DFT results

Task: estimate the PBE result for the hexagonal InTi (11-20) surface (P-6m2) (7.7 Å film).
Answer: density of states within about 0.2 eV of the Fermi level 1.141 states/eV per atom, spin polarisation near the Fermi level 13.16 % and largest spin moment on one atom 0.793 μB

Task: estimate the PBEsol result for AuCu3-type YIn3 (Pm-3m).
Answer: calculated band gap 0.00 eV
In the lab, it shows a band gap of 0 eV (L1_2, a metal, no gap).